First-principles data

Ti2Ge3Si (C2221), (110) surface, ending in half a plane of Ge over half a plane of Ge and 2 Ti
functional: r2SCAN meta-GGA
surface energy per unit area: 1.56 J/m^2